cubic bismuth antimonide BiSb (Pm-3m, cubic) was studied in revPBE (remark: doubtful: it includes the strain energy of another functional's geometry), where its energy of mixing from Sb and Bi in the Im-3m structure equals -5.198 meV/atom.